Simulation summary

With r2SCAN ΔSCF on r2SCAN+rVV10 geometries, we obtain for an O atom (in C11H20O2; bonded to C, and to Si of the surface; accepting an H bond from O) of reacted 2,2,6,6-tetramethyl-3,5-heptanedione (enol) (turned into C12H23O2 (with CH3 from the slab, on Si)) on amorphous SiO2 surface at a coverage of 4.1 Si-CH3 groups per nm² (surface coverage 0.34 nm⁻²) (remark: not checked against measurements; one small patch, and a learned potential made the glass; other products may be lower) a core-level O 1s binding-energy shift (relative to O bonded to C in gaseous Hthd) of 0.15 eV, an initial-state part of the O 1s shift (relative to O bonded to C in gaseous Hthd) of 0.52 eV and a final-state (screening) part of the O 1s shift (relative to O bonded to C in gaseous Hthd) of -0.37 eV.

Calculations on an O atom (neighbours Ga at 1.83 Å (which has 4 O), In at 2.11 Å (6 O), In at 2.18 Å (6 O), In at 2.27 Å (6 O)) in amorphous InGaZnO4 (a-InGaZnO4) (pristine structure from quench run 5) with r2SCAN ΔSCF (remark: not checked against measurements; a learned potential made the glass) yield an O 1s core-level shift (CLS) from the mean O binding energy in the pristine film of 0.25 eV.

With r2SCAN ΔSCF, we obtain for an O atom (neighbours In at 2.08 Å (which has 6 O), In at 2.10 Å (5 O), In at 2.14 Å (5 O); 2.88 Å from the defect) at an O vacancy (charge 0; the missing O was bonded to 3 In; nearest metals In at 1.6 Å, In at 2.0 Å, In at 2.3 Å, In at 3.6 Å and In at 3.6 Å) in amorphous In-Zn mixed oxide with a molar In-to-Zn ratio of 2:1 (remark: not checked against measurements; a learned potential made the glass; it may ionize in a larger cell) an O 1s core-level shift (CLS) from the mean O binding energy in the pristine film of -0.19 eV.

Calculations on the O atom (of those within 4 Å) whose 1s level changes most at an O vacancy (charge +2) in amorphous indium gallium zinc oxide with an atomic ratio of In:Ga:Zn = 1:2:1 with HSE06 ΔSCF on r2SCAN geometries (remark: not checked against measurements; a learned potential made the glass; without the cell's charged background, about 0.2 eV higher per unit of positive charge; some sites include a lasting rearrangement of the glass) yield an O 1s core-level shift (CLS) averaged over 16 sites and referenced to the mean O binding energy in the defect-free film of 0.36 eV, an O 1s core-level shift (CLS) from the mean O 1s BE of the defect-free film, minimum across 16 sites of -0.51 eV and an O 1s chemical shift with respect to the average O 1s binding energy in the defect-free film, highest of 16 sites of 0.99 eV.

With r2SCAN ΔSCF on HSE06 geometries, we obtain for an O atom (bonded to 1 H at 0.97 Å and 2 Ga at 1.95 Å; bonded to the added H; 4.1 Å into the amorphous InGaZnO4 from the interface) at N on O's site with added H (charge +4; spin moment 2 μB; 2.6 Å into the amorphous InGaZnO4 from the interface) in a stack of atomistic model 2 of the all-amorphous SiO2-on-InGaZnO4 stack (remark: atoms' shifts narrowly missed their lab check; one small model of the interface; the mean of any spin-split line; includes a wider rearrangement of the stack) an EB − ⟨EB⟩ for O 1s (average taken inside the amorphous InGaZnO4 without the defect) of 3.35 eV.

With PBEsol ΔSCF on HSE06 geometries, we obtain for an O atom (bonded to 2 Si at 1.65 Å with an angle of 150°; 3.8 Å from the defect's centre; 0.2 Å into the Si0.75Ge0.25 from the interface) at interstitial H (charge +1; 3.8 Å into the Si0.75Ge0.25 from the interface) in a stack of SiO2 on Si0.75Ge0.25(001) pseudomorphic to Si (remark: atoms' shifts narrowly missed their lab check; one small model of the interface; the alloy is an ordered stand-in) a change in the same atom's O 1s binding energy on introducing the defect of 0.35 eV, an initial-state component of the O 1s CLS vs. the same atom in the defect-free cell of 0.39 eV and a final-state contribution to the O 1s core-level shift relative to the same atom without the defect of -0.04 eV.

Calculations on the O atom (of those within 4 Å) whose 1s level changes most at interstitial H (charge -1) in amorphous indium gallium zinc oxide with an atomic ratio of In:Ga:Zn = 3:1:1 with HSE06 ΔSCF on r2SCAN geometries (remark: not checked against measurements; a learned potential made the glass; without the cell's charged background, about 0.2 eV higher per unit of positive charge; most sites include a lasting rearrangement of the glass; most sites probably have a lower form) yield an O 1s core-level shift (CLS) averaged over 16 sites and referenced to the mean O binding energy in the defect-free film of -0.40 eV, an O 1s core-level shift (CLS) from the mean O 1s BE of the defect-free film, minimum across 16 sites of -0.92 eV and an O 1s chemical shift with respect to the average O 1s binding energy in the defect-free film, highest of 16 sites of 0.72 eV.

With HSE06 ΔSCF, we obtain for an O atom (bonded to 2 Si at 1.62 to 1.63 Å with an angle of 123°; 2.0 Å into the amorphous SiO2 from the interface) in a stack of nitrided SiO2 on (001) silicon (remark: atoms' shifts narrowly missed their lab check; one small model of the interface) an O 1s core-level shift with respect to the mean binding energy in the a-SiO2 interior of -0.18 eV.

With PBEsol ΔSCF on HSE06 geometries, we obtain for an O atom (bonded to 1 Si at 1.63 Å and 1 Hf at 1.97 Å with an angle of 137°; bonded to the added Hf; 2.4 Å into the amorphous SiO2 from the interface) at interstitial Hf (charge +2; 1.0 Å into the amorphous SiO2 from the interface) in a stack of monoclinic HfO2(001) film on an amorphous SiO2 substrate (remark: atoms' shifts narrowly missed their lab check; one small model of the interface; includes a wider rearrangement of the stack; atoms move off their sites) a change in the same atom's O 1s binding energy on introducing the defect of -0.52 eV, an initial-state component of the O 1s CLS vs. the same atom in the defect-free cell of 0.34 eV and a final-state contribution to the O 1s core-level shift relative to the same atom without the defect of -0.86 eV.

Calculations on an O atom (neighbours Ga at 1.76 Å (which has 4 O), Ga at 1.81 Å (4 O); 2.56 Å from the defect) at an O vacancy holding one H (charge -1; as H on metal; the missing O was bonded to 3 Ga; nearest metals Ga at 1.5 Å, Ga at 1.7 Å, Ga at 2.2 Å, Ga at 2.9 Å and Ga at 3.4 Å) in amorphous Ga2O3 (a-Ga2O3) with LAK ΔSCF on r2SCAN geometries (remark: not checked against measurements; a learned potential made the glass; metals trap two of the electrons, and in HSE06 such forms are almost never as stable as charge +1; includes a lasting rearrangement of the glass; without the cell's charged background, about 0.2 eV higher per unit of positive charge) yield an O 1s core-level shift (CLS) from the mean O binding energy in the pristine film of -0.85 eV.

With r2SCAN ΔSCF on r2SCAN+rVV10 geometries, we obtain for an O atom (in C2F3O2; bonded to C, and to Al of the surface) of reacted CF3COOH (split into C2F3O2 (on Al) and H (on O)) on bare α-Al2O3(0001) (coverage 0.73 per nm²) (remark: not checked against measurements; other products may be lower) an O 1s BE shift (reference: O attached to C in CF3COOH vapor) of -1.75 eV, an initial-state contribution to the O 1s core-level shift relative to O bonded to C in gas-phase CF3COOH of -0.43 eV and an O 1s BE shift due to final-state effects, referenced to O bound to C in CF3COOH vapor of -1.32 eV.

With r2SCAN ΔSCF on HSE06 geometries, we obtain for an O atom (bonded to 1 Ga at 1.91 Å, 1 Hf at 2.09 Å and 2 In at 2.16 to 2.33 Å; 2.2 Å from the defect's centre; 1.1 Å into the amorphous In3GaZn2O8 from the interface) at an O vacancy (charge +2; 1.6 Å into the amorphous In3GaZn2O8 from the interface) in a stack of amorphous In3GaZn2O8 with an amorphous HfO2 overlayer (remark: atoms' shifts narrowly missed their lab check; one small model of the interface; includes a wider rearrangement of the stack) an EB − ⟨EB⟩ for O 1s (average taken inside the amorphous In3GaZn2O8 without the defect) of 0.98 eV.

Calculations on a random atom in amorphous indium gallium zinc oxide with an atomic ratio of In:Ga:Zn = 10:1:1 (non-defective) with LAK ΔSCF on r2SCAN geometries (remark: not checked against measurements; a learned potential made the glass) yield an O 1s core-level shift (CLS) averaged over 32 sites and referenced to the mean O binding energy in the defect-free film of -0.02 eV, an O 1s core-level shift (CLS) from the mean O 1s BE of the defect-free film, minimum across 32 sites of -0.66 eV, an O 1s chemical shift with respect to the average O 1s binding energy in the defect-free film, highest of 32 sites of 0.62 eV, a 1-sigma scatter of the oxygen 1s core-electron binding energy shift (ΔCEBE) across 32 sites of 0.33 eV, an O 1s core-level binding energy shift relative to the O average in the defect-free film, averaged over the 3 sites bonded to 2 In and 1 Ga of 0.27 eV and an average O 1s binding energy shift of the 9 O atoms coordinated by 3 In, with respect to the O average in the defect-free film of -0.27 eV.

Calculations on an O atom (bonded to C and Si) of intact adsorbed Si(OEt)4 on bare NiAl(110) (coverage 1.08 per nm²) with r2SCAN ΔSCF on r2SCAN+rVV10 geometries (remark: not checked against measurements; partly dissociated, with a bond stretched by over 18%; the hole is probably overscreened in this small cell) yield a core-level O 1s binding-energy shift (relative to O bonded to C and Si in gaseous Si(OEt)4, after adding the adsorbate-free surface's work function) of -0.56 eV and a final-state (screening) part of the O 1s shift (relative to O bonded to C and Si in gaseous Si(OEt)4, after adding the adsorbate-free surface's work function) of -1.80 eV.

Calculations on an O atom (neighbours Ga at 1.95 Å (which has 5 O), Zn at 2.09 Å (5 O), In at 2.11 Å (5 O), In at 2.15 Å (6 O)) in amorphous indium gallium zinc oxide with an atomic ratio of In:Ga:Zn = 2:2:1 (pristine structure from quench run 6) with r2SCAN ΔSCF (remark: not checked against measurements; a learned potential made the glass) yield an O 1s core-level shift (CLS) from the mean O binding energy in the pristine film of -0.11 eV.

Calculations on an O atom (bonded to 2 Al at 1.69 to 1.73 Å with an angle of 153°; 5.3 Å into the amorphous Al2O3 from the interface) in a stack of amorphous ZrO2 on amorphous Al2O3 with PBEsol ΔSCF on HSE06 geometries (remark: atoms' shifts narrowly missed their lab check; one small model of the interface; includes this model's interface dipole) yield an O 1s core-level shift with respect to the mean binding energy in the a-ZrO2 interior of -0.12 eV, an O 1s XPS shift (initial-state part, referenced to the average peak position inside the amorphous ZrO2 film) of -1.21 eV and a final-state part of the O 1s CLS (vs. a-ZrO2 interior mean) of 1.09 eV.

Calculations on an O atom (bonded to 3 Mo of the surface) of reacted N2O (split into N2 (on Mo) and O (on Mo)) on Mo(110)-(2×1)-O (θ = 1/2, 3-fold hollow sites) (surface coverage 0.89 nm⁻²) with PBEsol ΔSCF on r2SCAN+rVV10 geometries (remark: not checked against measurements; other products may be lower) yield a ΔBE(O 1s) vs. O bonded to N in N2O(g) (adsorbate-free surface work function Φ added) of -6.33 eV.

Calculations on an O_i-Si_N pair in beta-Si3N4 [P63/m, #176] (charge -1, on the N site with 3 Si at 1.73 to 1.74 Å, atom: O with 2 Si at 1.64 to 1.81 Å, part of the defect) with PBEsol ΔSCF on r2SCAN geometries (remark: such values missed their lab check) yield an O 1s core-level shift with respect to O_N in the +1 charge state of -4.57 eV.

Calculations on an O atom (neighbours Zn at 1.91 Å (which has 4 O), In at 2.11 Å (5 O), In at 2.14 Å (6 O), Zn at 2.26 Å (5 O)) in amorphous indium gallium zinc oxide with an atomic ratio of In:Ga:Zn = 4:2:3 (pristine structure from quench run 5) with HSE06 ΔSCF on r2SCAN geometries (remark: not checked against measurements; a learned potential made the glass) yield an O 1s core-level shift (CLS) from the mean O binding energy in the pristine film of -0.26 eV.

Calculations on an O atom (bonded to 3 In at 2.06 to 2.13 Å; 3.1 Å from the defect's centre; 2.8 Å into the amorphous In2O3 from the interface) at an O vacancy with added NH (charge 0; 1.0 Å into the amorphous In2O3 from the interface) in a stack of amorphous In2O3 with an amorphous HfO2 overlayer with HSE06 ΔSCF (remark: atoms' shifts narrowly missed their lab check; one small model of the interface) yield a change in the same atom's O 1s binding energy on introducing the defect of 0.04 eV.

With HSE06 ΔSCF on r2SCAN geometries, we obtain for an O atom (of a hydroxyl; neighbours Zn at 1.98 Å (which has 5 O), In at 2.06 Å (5 O); H at 0.985 Å; 0.98 Å from the defect) at interstitial H (charge +1; as a hydroxyl; nearest metals Zn at 2.5 Å, In at 2.5 Å, In at 2.6 Å, Ga at 2.7 Å and In at 3.1 Å) in amorphous indium gallium zinc oxide with an atomic ratio of In:Ga:Zn = 2:1:1 (remark: a learned potential made the glass; without the cell's charged background, about 0.2 eV higher per unit of positive charge) an O 1s core-level shift (CLS) from the mean O binding energy in the pristine film of 0.96 eV.

Calculations on an O atom (bonded to H and C, and to Ta of the surface) of intact adsorbed EtOH on clean, distorted cubic TaN(100) surface (surface coverage 0.65 nm⁻²) with RPBE ΔSCF on r2SCAN+rVV10 geometries (remark: not checked against measurements; the thin slab distorts; the surface is metastable, as it has a lower form; the slab is probably too thin, so it may be 0.4 eV off) yield a core-level O 1s binding-energy shift (relative to O bonded to H and C in gaseous EtOH, after adding the adsorbate-free surface's work function) of -1.08 eV.

With r2SCAN ΔSCF on r2SCAN+rVV10 geometries, we obtain for an O atom (bonded to C, and to Ru of the surface; one of 3 alike) of intact adsorbed tricarbonyl(1,3-cyclohexadiene)ruthenium on clean Ru(0001) (surface coverage 0.99 nm⁻²) (remark: not checked against measurements; at best metastable, as a reacted form is lower) a core-level O 1s binding-energy shift (relative to O bonded to C in gaseous Ru(chd)(CO)3, after adding the adsorbate-free surface's work function) of -3.25 eV, an initial-state part of the O 1s shift (relative to O bonded to C in gaseous Ru(chd)(CO)3, after adding the adsorbate-free surface's work function) of -0.23 eV and a final-state (screening) part of the O 1s shift (relative to O bonded to C in gaseous Ru(chd)(CO)3, after adding the adsorbate-free surface's work function) of -3.02 eV.

With HSE06 ΔSCF on r2SCAN geometries, we obtain for Cu_Hf in ordered Hf0.5Zr0.5O2 [Pc, #7] (polar orthorhombic phase, Hf and Zr in alternate (001) planes, charge -3, atom: O with 2 Zr at 2.05 to 2.17 Å and 1 Hf at 2.07 Å, 3.1 Å from the defect) (remark: such values missed their lab check) an O 1s binding energy shift with respect to the corresponding site in the pristine bulk of -1.20 eV and an O 1s core-level binding energy shift relative to the average over O sites in the perfect crystal of -0.96 eV.

Calculations on an O atom (in ClMoO2; bonded to Mo) of the adsorbed product of the step MoO2Cl2 → MoO2Cl* + Cl* on bare, unpassivated (101) surface of the anatase polymorph of TiO2 (surface coverage 0.86 nm⁻²) with HSE06 ΔSCF on r2SCAN+rVV10 geometries (remark: not checked against measurements; the product may have lower forms) yield an O 1s BE shift (reference: O attached to Mo in MoO2Cl2 vapor) of -1.47 eV.

With HSE06 ΔSCF, we obtain for an O atom (bonded to 1 Al at 1.70 Å and 1 Hf at 1.90 Å with an angle of 148°; 5.2 Å from the defect's centre; 0.6 Å into the amorphous Al2O3 from the interface) at interstitial H (charge -1; 0.1 Å into the amorphous HfO2 from the interface) in a stack of amorphous HfO2 on amorphous Al2O3 (remark: atoms' shifts narrowly missed their lab check; one small model of the interface; includes a wider rearrangement of the stack; the band offset between the layers probably has the wrong sign) an EB − ⟨EB⟩ for O 1s (average taken inside the amorphous HfO2 without the defect) of 0.02 eV.

With r2SCAN ΔSCF, we obtain for O_i in 4H-SiC (4H polytype, charge -2, atom: O with 4 Si at 1.77 to 1.79 Å and 2 C at 2.31 Å, part of the defect) (remark: such values missed their lab check) an O 1s core-level shift with respect to O_C in the +2 charge state of -4.58 eV, an initial-state component of the O 1s XPS chemical shift, referenced to oxygen substituting for carbon in the +2 charge state of -5.44 eV and a final-state contribution to the O 1s core-level shift relative to O on the C site in charge state +2 of 0.86 eV.

With PBEsol ΔSCF on r2SCAN geometries, we obtain for Sn on Al's site in rhombohedral LaAlO3 [R-3c] (charge +1, atom: O with 1 Al at 1.87 Å, 1 Sn at 2.00 Å and 4 La at 2.51 to 3.02 Å, 2.0 Å from the defect) (remark: such values missed their lab check) an O 1s core-level shift relative to the perfect crystal of 0.51 eV.

Calculations on an O atom (in Cl2HMoO2; bonded to Mo, and to Si and Ge of the surface) of reacted MoO2Cl2 (split into Cl2MoO (on Ge and H) and O (on Ge and Si)) on Si0.5Ge0.5(100) with every Si–Ge dimer saturated by OH (on Si) and H (on Ge), adjacent dimers in a row oppositely oriented (surface coverage 0.82 nm⁻²) with HSE06 ΔSCF on r2SCAN+rVV10 geometries (remark: not checked against measurements; one random arrangement of the alloy; other products may be lower) yield an O 1s BE shift (reference: O attached to Mo in MoO2Cl2 vapor) of -2.75 eV.

Calculations on a V_La-Si_La pair in A-La2O3 (charge -2, atom: O with 3 La at 2.28 to 2.31 Å, 2.5 Å from the defect) with HSE06 ΔSCF on r2SCAN geometries (remark: such values missed their lab check) yield an O 1s binding energy shift with respect to the corresponding site in the pristine bulk of -0.65 eV and an O 1s core-level binding energy shift relative to the average over O sites in the perfect crystal of -0.51 eV.

With HSE06 ΔSCF, we obtain for an O atom (bonded to 1 Si at 1.60 Å and 2 Hf at 2.09 to 2.23 Å; 0.1 Å into the amorphous HfO2 from the SiO2/HfO2 interface nearest the channel's lower face) in a stack of HfO2/SiO2 gate stack on Si(001) (remark: atoms' shifts narrowly missed their lab check; one small model of the interface; includes this model's interface dipole) a ΔEB(O 1s) relative to the average inside the amorphous SiO2 on the upper channel face of -0.47 eV.

Calculations on an O atom (bonded to H and C, and to W of the surface) of intact adsorbed EtOH on bare W(110) (coverage 0.88 per nm²) with r2SCAN ΔSCF on r2SCAN+rVV10 geometries (remark: not checked against measurements) yield a core-level O 1s binding-energy shift (relative to O bonded to H and C in gaseous EtOH, after adding the adsorbate-free surface's work function) of -0.30 eV, an initial-state part of the O 1s shift (relative to O bonded to H and C in gaseous EtOH, after adding the adsorbate-free surface's work function) of 3.03 eV and a final-state (screening) part of the O 1s shift (relative to O bonded to H and C in gaseous EtOH, after adding the adsorbate-free surface's work function) of -3.33 eV.